Relaxed structures from a DFT study of Na on Al's site at the threading mixed (a+c) dislocation in AlN (P63mc)

They can include metastable forms and reference structures, such as a clean host or a free molecule. Learned potentials proposed many of the starting structures, and made any amorphous part.

The defect in the dipole's cell (Al335N336Na, charge +2, net moment 2 μB), relaxed in r2SCAN:
672
Lattice="18.421 -18.8895 1.8583 18.7425 18.8895 -2.6399 0 0 9.9566" pbc="T T T"
N 21.326 8.982 -1.503
N 16.711 11.733 -1.476
N 22.899 11.658 -1.524
N 19.834 11.695 -1.421
N 15.292 14.487 -1.386
Al 27.517 7.247 -1.335
N 18.458 14.413 -1.261
N 21.55 14.375 -1.278
Al 25.948 9.857 -1.223
Al 13.503 9.932 -1.147
Al 15.119 7.197 -0.996
Al 24.455 7.213 -1.02
Al 22.882 9.873 -0.97
Al 24.461 12.52 -0.988
N 17.284 17.141 -0.999
N 20.367 17.094 -0.995
Al 26.11 4.594 -0.937
Al 18.272 7.21 -0.872
Al 21.383 7.202 -0.88
Al 16.661 9.911 -0.939
Al 19.793 9.892 -0.879
Al 15.142 12.639 -0.942
Al 16.848 4.513 -0.791
Al 23.067 4.522 -0.794
Al 18.3 12.593 -0.799
Al 21.405 12.567 -0.812
Al 31.505 1.043 -0.656
Al 34.485 0.988 -0.701
Al 27.922 2.028 -0.691
Al 19.979 4.518 -0.747
Al 18.692 1.822 -0.567
Al 21.782 1.822 -0.572
Al 24.865 1.856 -0.616
Al 16.942 15.32 -0.624
Al 20.055 15.28 -0.587
Al 29.562 -0.529 -0.498
N 31.959 4.838 -0.502
Al 23.59 -0.877 -0.354
Al 26.655 -0.803 -0.351
Al 18.88 18.006 -0.306
Al 33.372 3.774 -0.202
Al 25.46 -3.569 -0.088
Al 9.429 0.455 -0.091
N 30.398 -4.29 -0.001
Al 6.53 0.782 0.037
Al 3.472 0.869 0.038
N 7.085 4.415 -0.031
Al 28.651 -3.483 0.142
Na 30.711 3.154 0.148
Al 27.191 -6.255 0.198
Al 13.187 -3.673 0.222
N 8.835 7.097 0.299
Al 5.412 3.543 0.367
N 10.378 4.268 0.476
N 27.475 7.245 0.542
N 10.411 9.913 0.464
Al 30.362 -6.144 0.559
Al 8.613 3.451 0.59
Al 11.777 -6.366 0.721
N 8.725 -4.672 0.69
Al 7.187 6.213 0.689
N 11.969 7.112 0.655
N 25.914 9.894 0.66
N 7.184 -7.273 0.837
N 29.16 4.608 0.764
N 13.526 9.938 0.77
N 32.614 -1.626 0.872
N 26.109 4.557 0.941
N 15.134 7.185 0.917
N 24.447 7.212 0.867
N 22.865 9.889 0.922
N 24.421 12.563 0.897
Al 10.266 -9.005 1.008
Al 10.288 -3.889 1.031
N 13.681 4.405 0.961
Al 10.364 6.128 1.041
Al 29.066 6.462 1.025
N 18.283 7.204 1.032
N 21.387 7.2 1.016
N 16.671 9.916 0.968
N 19.79 9.901 1.021
N 15.158 12.66 0.967
Al 32.21 -3.451 1.077
N 16.867 4.492 1.117
N 23.079 4.509 1.1
Al 27.485 9.02 1.089
N 18.289 12.615 1.104
N 21.379 12.595 1.084
N 5.826 -4.573 1.2
N 34.496 1.013 1.198
N 31.452 1.243 1.25
N 27.942 1.94 1.183
N 19.996 4.505 1.154
Al 11.941 8.968 1.2
Al 8.753 -6.42 1.26
N 12.487 1.607 1.307
N 15.608 1.763 1.312
N 18.713 1.803 1.335
N 21.807 1.805 1.329
N 24.89 1.828 1.285
N 16.903 15.349 1.282
N 20.012 15.315 1.315
N 29.541 -0.583 1.37
Al 13.562 6.255 1.418
Al 26.013 6.35 1.397
Al 24.423 8.992 1.417
Al 13.523 11.771 1.365
N 7.776 -1.985 1.511
N 20.532 -0.903 1.545
N 23.613 -0.897 1.546
N 26.667 -0.841 1.544
Al 12.16 3.442 1.529
Al 27.662 3.722 1.544
Al 15.083 9.015 1.464
N 4.705 -1.838 1.601
N 11.305 -1.328 1.62
N 14.348 -0.991 1.616
N 17.441 -0.913 1.567
Al 34.243 -0.82 1.559
Al 16.726 6.312 1.605
Al 22.95 6.31 1.59
Al 18.231 9.008 1.593
Al 21.343 8.99 1.579
Al 16.698 11.716 1.593
Al 22.915 11.654 1.565
N 18.831 18.046 1.593
N 22.306 -14.387 1.684
N 19.189 -14.339 1.681
N 22.354 -3.615 1.745
Al 15.332 3.584 1.718
Al 24.645 3.64 1.712
N 33.297 3.764 1.676
Al 19.855 6.311 1.657
Al 19.831 11.684 1.658
Al 15.264 14.439 1.677
N 16.151 -14.267 1.794
N 20.92 -11.685 1.843
Al 7.392 -3.769 1.779
N 19.253 -3.606 1.753
N 25.487 -3.595 1.821
Al 31.308 -0.59 1.776
N 9.401 0.485 1.768
Al 18.467 3.616 1.789
Al 21.571 3.615 1.785
Al 18.437 14.386 1.813
Al 21.537 14.354 1.803
Al 18.819 -17.981 1.906
N 24.071 -11.736 1.916
N 17.824 -11.637 1.922
N 19.428 -8.986 1.935
N 22.547 -9.019 1.923
N 17.85 -6.296 1.947
N 20.944 -6.313 1.87
N 24.071 -6.322 1.92
N 16.182 -3.622 1.855
N 6.542 0.817 1.925
N 3.494 0.895 1.937
Al 26.476 0.983 1.936
Al 29.562 1.306 1.895
Al 4.38 -3.647 1.988
N 28.669 -3.491 2.04
Al 14.129 0.838 1.995
Al 17.206 0.903 1.993
Al 20.294 0.91 1.992
Al 23.383 0.919 1.975
Al 33.046 1.962 1.953
N 30.051 4.041 1.998
N 16.347 -8.956 2.1
N 25.695 -9.03 2.056
N 27.221 -6.268 2.109
N 13.16 -3.747 2.087
Al 17.263 17.109 2.072
Al 20.339 17.069 2.08
Al 17.643 -15.255 2.235
Al 20.711 -15.294 2.178
N 14.765 -11.549 2.171
N 14.785 -6.324 2.173
Al 19.024 -1.797 2.212
Al 22.106 -1.799 2.2
Al 25.191 -1.77 2.224
Al 28.269 -1.662 2.227
Al 11.164 0.531 2.153
Al 15.951 -1.815 2.276
Al 9.459 -1.472 2.316
Al 6.315 -1.013 2.268
Al 3.216 -0.924 2.318
N 5.434 3.573 2.274
Al 19.358 -12.578 2.408
Al 22.46 -12.614 2.4
N 13.267 -8.939 2.437
Al 17.751 -4.497 2.445
Al 20.822 -4.505 2.378
Al 23.94 -4.501 2.412
Al 12.904 -1.959 2.374
Al 20.978 -9.901 2.49
Al 24.101 -9.93 2.547
Al 19.409 -7.195 2.51
Al 22.508 -7.212 2.49
N 30.411 -6.141 2.481
N 8.617 3.437 2.474
Al 31.774 4.635 2.463
Al 16.295 -12.52 2.559
Al 17.897 -9.872 2.583
Al 25.648 -7.201 2.606
N 11.719 -6.312 2.598
Al 14.732 -4.538 2.639
Al 27.114 -4.429 2.57
Al 8.165 1.602 2.623
Al 5.088 1.747 2.635
Al 2.007 1.802 2.626
N 7.216 6.227 2.598
N 11.709 -11.545 2.669
Al 16.354 -7.187 2.675
Al 27.246 -9.948 2.75
Al 14.847 -9.823 2.847
N 10.172 -3.624 2.792
N 10.204 -8.965 2.886
Al 28.801 -7.127 2.872
N 28.952 6.438 2.886
Al 13.291 -12.436 2.957
Al 13.306 -7.182 3.008
N 32.166 -3.445 2.964
Al 7.082 4.381 3.03
N 10.419 6.122 2.964
N 27.426 9.009 2.972
N 8.705 -6.322 3.14
Al 11.73 -4.529 3.121
Al 30.43 -4.314 3.082
N 11.976 8.956 3.117
Al 11.797 -9.813 3.272
N 13.589 6.237 3.33
N 25.951 6.327 3.285
N 24.39 8.986 3.306
N 13.547 11.783 3.282
N 12.147 3.442 3.425
N 27.561 3.711 3.408
Al 8.803 7.087 3.359
N 15.1 9.013 3.375
Al 10.276 -7.226 3.482
N 34.195 -0.781 3.457
Al 29.118 4.699 3.536
N 16.722 6.298 3.511
N 22.911 6.289 3.485
N 18.23 9.009 3.496
N 21.327 8.987 3.476
Al 10.382 9.906 3.526
N 16.711 11.736 3.502
N 22.907 11.667 3.456
N 15.31 3.562 3.625
N 24.587 3.605 3.608
Al 10.429 4.302 3.563
N 19.833 6.295 3.557
N 19.836 11.698 3.558
N 15.292 14.497 3.592
N 7.326 -3.686 3.666
N 31.262 -0.575 3.65
N 18.435 3.591 3.693
N 21.528 3.585 3.686
Al 11.953 7.124 3.715
Al 27.488 7.281 3.663
Al 25.949 9.891 3.749
N 18.457 14.419 3.719
N 21.555 14.379 3.699
N 18.835 -17.952 3.807
Al 8.917 -4.591 3.82
N 26.46 0.965 3.842
N 29.563 1.391 3.79
N 33.012 2.009 3.832
Al 13.503 9.933 3.831
Al 7.234 -7.241 3.928
N 4.331 -3.603 3.881
N 14.1 0.805 3.892
N 17.169 0.87 3.893
N 20.254 0.878 3.893
N 23.346 0.886 3.876
Al 32.626 -1.693 3.957
N 11.148 0.56 4.032
Al 13.665 4.451 4.022
Al 15.12 7.198 3.982
Al 24.448 7.225 3.954
Al 16.661 9.913 4.039
Al 22.883 9.881 4.008
Al 24.47 12.536 3.991
Al 15.142 12.643 4.034
N 20.363 17.097 3.983
N 17.275 17.156 3.979
N 20.72 -15.27 4.082
N 17.621 -15.229 4.134
N 18.98 -1.829 4.112
N 22.071 -1.829 4.102
N 25.167 -1.799 4.126
N 28.245 -1.684 4.119
Al 26.085 4.6 4.05
Al 18.271 7.212 4.106
Al 21.38 7.205 4.098
Al 19.793 9.895 4.099
N 15.903 -1.852 4.175
N 9.393 -1.357 4.213
N 6.261 -0.965 4.171
N 3.164 -0.881 4.219
Al 31.414 1.203 4.246
Al 16.848 4.514 4.187
Al 19.975 4.52 4.231
Al 23.055 4.527 4.186
Al 18.3 12.597 4.179
Al 21.407 12.571 4.165
N 19.352 -12.562 4.305
N 22.472 -12.593 4.303
Al 5.835 -4.6 4.291
N 17.705 -4.526 4.34
N 20.792 -4.525 4.279
N 23.928 -4.519 4.32
N 12.876 -2.009 4.255
Al 34.475 0.965 4.287
Al 27.903 2.064 4.288
N 16.269 -12.512 4.449
N 20.972 -9.893 4.389
N 19.382 -7.205 4.406
N 22.501 -7.217 4.394
Al 12.506 1.683 4.374
Al 15.597 1.795 4.383
Al 18.691 1.822 4.41
Al 21.781 1.823 4.405
Al 24.859 1.857 4.358
N 31.691 4.556 4.413
Al 16.94 15.329 4.354
Al 20.057 15.282 4.391
Al 17.354 -17.043 4.522
N 17.871 -9.87 4.475
N 24.113 -9.924 4.454
N 25.661 -7.209 4.519
N 14.668 -4.576 4.525
N 27.122 -4.45 4.486
Al 29.554 -0.483 4.453
N 8.119 1.661 4.518
N 1.96 1.841 4.526
N 5.048 1.79 4.535
N 16.304 -7.206 4.565
Al 7.714 -2.029 4.598
Al 11.264 -1.215 4.64
Al 17.426 -0.888 4.646
Al 20.509 -0.886 4.622
Al 23.589 -0.877 4.624
Al 26.653 -0.802 4.626
N 27.275 -9.958 4.667
N 14.794 -9.842 4.734
Al 4.669 -1.867 4.676
Al 14.335 -0.942 4.695
Al 33.331 3.714 4.678
Al 18.878 18.007 4.675
Al 19.209 -14.371 4.763
Al 22.321 -14.413 4.758
N 13.217 -12.448 4.843
N 28.836 -7.14 4.791
Al 19.24 -3.592 4.832
Al 22.331 -3.6 4.818
Al 16.147 -14.31 4.888
Al 20.93 -11.698 4.92
N 13.234 -7.203 4.89
Al 20.935 -6.304 4.948
Al 16.186 -3.599 4.94
Al 25.459 -3.569 4.891
Al 9.43 0.477 4.855
N 7.08 4.419 4.945
Al 17.847 -11.662 5.004
Al 24.064 -11.746 4.984
Al 19.436 -8.989 5.015
Al 22.54 -9.017 4.997
Al 17.855 -6.29 5.032
Al 24.05 -6.309 4.993
N 11.616 -4.578 4.988
N 30.401 -4.287 4.979
Al 6.528 0.783 5.013
Al 3.47 0.869 5.017
Al 25.673 -9.03 5.123
Al 28.651 -3.477 5.113
N 11.735 -9.833 5.151
Al 16.37 -8.972 5.192
Al 27.192 -6.254 5.177
Al 13.204 -3.674 5.2
Al 14.805 -11.622 5.274
Al 14.809 -6.311 5.269
Al 5.409 3.544 5.343
N 8.835 7.096 5.277
N 10.206 -7.243 5.357
N 29.087 4.564 5.448
N 10.41 9.913 5.442
Al 13.316 -8.956 5.53
Al 30.362 -6.144 5.537
N 10.377 4.262 5.454
N 27.479 7.229 5.541
Al 8.604 3.452 5.561
N 11.969 7.109 5.633
N 25.913 9.875 5.636
Al 11.764 -6.329 5.691
N 8.833 -4.539 5.728
Al 30.649 3.557 5.68
Al 7.185 6.214 5.667
N 13.526 9.935 5.748
Al 11.793 -11.561 5.784
N 7.201 -7.229 5.808
N 24.442 7.207 5.843
N 32.619 -1.603 5.865
N 13.678 4.397 5.94
N 26.122 4.552 5.939
Al 29.066 6.371 5.941
N 15.133 7.182 5.895
N 16.671 9.914 5.946
N 22.864 9.888 5.901
N 24.42 12.561 5.88
N 15.16 12.654 5.943
Al 10.257 -8.986 5.985
Al 10.404 -3.545 5.994
Al 32.205 -3.452 6.049
Al 10.363 6.125 6.018
N 18.282 7.202 6.01
N 21.385 7.198 5.994
N 19.789 9.901 5.999
N 31.311 1.571 6.128
N 16.865 4.488 6.096
N 19.995 4.503 6.133
N 23.078 4.509 6.08
Al 27.488 9.002 6.071
N 18.287 12.615 6.082
N 21.376 12.595 6.062
Al 8.776 -6.354 6.221
N 5.841 -4.56 6.172
N 34.441 1.039 6.2
N 27.947 1.973 6.191
Al 11.941 8.967 6.178
N 29.546 -0.537 6.328
N 12.492 1.586 6.29
N 15.604 1.753 6.289
N 18.71 1.8 6.313
N 21.805 1.804 6.306
N 24.884 1.828 6.257
Al 13.523 11.769 6.342
N 20.008 15.316 6.292
N 16.9 15.352 6.26
N 17.3 -17.006 6.423
Al 13.56 6.251 6.397
Al 26.006 6.35 6.376
Al 15.083 9.012 6.442
Al 24.418 8.984 6.394
N 7.754 -1.933 6.485
N 11.169 -1.557 6.526
N 17.428 -0.917 6.548
N 20.528 -0.905 6.524
N 23.614 -0.896 6.524
N 26.673 -0.833 6.52
Al 12.154 3.438 6.507
Al 27.706 3.771 6.544
Al 22.91 11.652 6.543
N 4.699 -1.834 6.579
N 14.303 -1.007 6.604
Al 34.244 -0.803 6.559
N 33.308 3.84 6.591
Al 16.725 6.309 6.584
Al 19.854 6.31 6.636
Al 22.947 6.308 6.571
Al 18.23 9.006 6.571
Al 21.341 8.989 6.558
Al 16.698 11.712 6.572
Al 19.829 11.683 6.636
N 18.834 18.047 6.573
N 22.3 -14.387 6.662
N 19.174 -14.342 6.66
Al 7.389 -3.717 6.748
N 19.248 -3.609 6.732
N 22.353 -3.616 6.723
Al 31.298 -0.597 6.707
N 9.42 0.526 6.732
Al 15.331 3.578 6.697
Al 24.647 3.638 6.687
Al 15.268 14.427 6.655
N 16.109 -14.273 6.771
N 20.916 -11.686 6.821
N 20.942 -6.314 6.848
N 16.17 -3.63 6.834
N 25.488 -3.591 6.8
Al 18.467 3.614 6.768
Al 21.571 3.613 6.765
Al 18.434 14.386 6.791
Al 21.529 14.354 6.783
Al 18.816 -17.983 6.885
N 24.069 -11.735 6.894
N 17.814 -11.646 6.897
N 19.424 -8.99 6.912
N 22.546 -9.019 6.901
N 17.844 -6.304 6.926
N 24.07 -6.321 6.899
N 6.546 0.824 6.908
N 3.491 0.895 6.916
Al 26.467 0.992 6.907
Al 29.522 1.28 6.931
Al 33.009 2.055 6.941
N 25.695 -9.029 7.034
Al 4.385 -3.644 6.966
N 28.673 -3.478 7.008
Al 14.131 0.83 6.985
Al 17.205 0.9 6.973
Al 20.293 0.909 6.971
Al 23.382 0.92 6.954
N 16.336 -8.982 7.08
N 27.223 -6.264 7.087
N 13.14 -3.781 7.08
Al 11.169 0.551 7.13
Al 17.269 17.111 7.058
Al 20.341 17.069 7.061
Al 17.621 -15.258 7.205
Al 20.703 -15.294 7.155
N 14.737 -11.631 7.155
N 14.782 -6.341 7.153
Al 19.019 -1.799 7.191
Al 22.106 -1.8 7.178
Al 25.194 -1.767 7.202
Al 28.274 -1.652 7.198
Al 15.938 -1.823 7.255
Al 9.348 -1.306 7.275
Al 6.287 -0.998 7.261
Al 3.21 -0.923 7.298
N 5.433 3.577 7.251
Al 19.354 -12.581 7.384
Al 22.458 -12.614 7.378
N 13.269 -8.98 7.411
Al 17.746 -4.503 7.424
Al 20.82 -4.505 7.356
Al 23.94 -4.5 7.39
Al 12.868 -1.997 7.36
N 8.614 3.445 7.449
Al 16.297 -12.539 7.547
Al 20.977 -9.901 7.467
Al 24.1 -9.929 7.524
Al 19.408 -7.198 7.488
Al 22.508 -7.211 7.468
N 30.41 -6.143 7.459
Al 27.118 -4.422 7.546
N 30.39 3.858 7.466
N 11.713 -11.592 7.646
Al 17.896 -9.88 7.561
Al 25.649 -7.199 7.584
N 11.724 -6.392 7.569
Al 14.73 -4.556 7.627
Al 8.162 1.625 7.61
Al 2.004 1.804 7.604
Al 5.086 1.754 7.613
N 7.216 6.231 7.576
Al 27.245 -9.948 7.729
Al 16.352 -7.205 7.653
Al 32.009 4.772 7.67
Al 14.836 -9.871 7.818
N 10.102 -3.832 7.77
N 28.994 6.35 7.842
Al 13.256 -12.543 7.886
N 10.209 -9.001 7.863
Al 28.801 -7.128 7.85
N 32.172 -3.462 7.933
N 10.419 6.123 7.941
Al 13.317 -7.228 7.982
Al 7.08 4.387 8.009
N 27.44 8.982 7.953
N 8.687 -6.378 8.098
Al 11.739 -4.651 8.081
Al 30.434 -4.319 8.061
N 11.976 8.955 8.095
Al 11.8 -9.857 8.251
N 13.587 6.234 8.307
N 25.962 6.318 8.259
Al 8.804 7.089 8.337
N 24.386 8.969 8.284
N 13.547 11.781 8.259
N 34.201 -0.773 8.448
N 12.142 3.434 8.401
N 27.667 3.747 8.449
N 15.1 9.011 8.353
Al 10.265 -7.265 8.458
Al 10.43 4.307 8.543
N 16.722 6.296 8.489
N 19.834 6.293 8.536
N 22.916 6.283 8.466
N 18.23 9.006 8.474
Al 10.382 9.906 8.504
N 7.276 -3.669 8.607
N 31.28 -0.624 8.556
N 15.31 3.559 8.603
N 24.61 3.6 8.58
N 18.437 3.59 8.672
N 21.535 3.584 8.664
Al 29.229 4.698 8.685
Al 11.953 7.124 8.693
N 18.824 -17.951 8.787
Al 8.776 -4.681 8.809
N 26.46 0.967 8.806
N 29.595 1.314 8.821
N 32.98 2.05 8.829
Al 7.218 -7.271 8.91
N 4.318 -3.602 8.86
Al 32.643 -1.732 8.92
N 14.102 0.801 8.876
N 17.17 0.869 8.872
N 20.255 0.879 8.872
N 23.35 0.888 8.856
N 11.156 0.527 8.988
Al 13.663 4.448 9
N 20.721 -15.269 9.058
N 17.627 -15.224 9.102
N 15.902 -1.855 9.148
N 18.981 -1.828 9.089
N 22.072 -1.828 9.08
N 25.169 -1.797 9.104
N 28.241 -1.696 9.088
N 12.862 -2.018 9.231
N 9.411 -1.399 9.169
N 6.269 -0.967 9.16
N 3.166 -0.88 9.198
N 19.357 -12.559 9.282
N 22.474 -12.592 9.281
Al 5.816 -4.598 9.273
N 17.704 -4.523 9.317
N 20.793 -4.524 9.256
N 23.929 -4.518 9.298
N 16.287 -12.497 9.435
N 20.974 -9.892 9.367
N 24.113 -9.923 9.432
N 19.384 -7.202 9.384
N 22.502 -7.216 9.372
Al 12.502 1.673 9.361
Al 15.597 1.795 9.366
Al 17.345 -17.034 9.497
N 17.878 -9.864 9.453
N 16.309 -7.199 9.54
N 25.661 -7.209 9.497
N 14.661 -4.575 9.506
N 27.123 -4.451 9.463
N 8.13 1.648 9.493
N 1.963 1.843 9.503
N 5.052 1.791 9.512
N 27.275 -9.958 9.645
Al 7.715 -2.056 9.586
Al 17.426 -0.889 9.623
Al 20.51 -0.886 9.6
Al 19.216 -14.369 9.74
Al 22.321 -14.411 9.736
N 14.807 -9.824 9.699
Al 4.669 -1.869 9.659
Al 11.279 -1.219 9.699
Al 14.337 -0.948 9.672
N 13.243 -12.403 9.751
N 28.836 -7.141 9.769
Al 19.239 -3.59 9.81
Al 22.332 -3.599 9.796
Al 16.178 -14.295 9.862
Al 20.933 -11.696 9.899
N 13.245 -7.216 9.866
Al 20.937 -6.302 9.926
N 11.62 -4.618 9.943
Al 16.183 -3.599 9.92
Al 17.86 -11.652 9.988
Al 24.064 -11.744 9.963
Al 19.441 -8.985 9.994
Al 22.541 -9.016 9.975
Al 17.858 -6.286 10.009
Al 24.051 -6.308 9.971
N 11.744 -9.848 10.13
Al 25.674 -9.029 10.101
Al 14.822 -11.588 10.241
Al 16.378 -8.961 10.167
Al 14.812 -6.31 10.247
N 10.21 -7.266 10.337
Al 13.324 -8.963 10.51
Al 11.812 -11.58 10.749
N 17.308 -16.996 11.391
